Simulation summary

- cubic GeTe (Fm3̄m), carriers: holes: HSE06 without spin-orbit coupling, at 300 K density-of-states mass of the holes in HSE06 without spin-orbit coupling 0.18 mₑ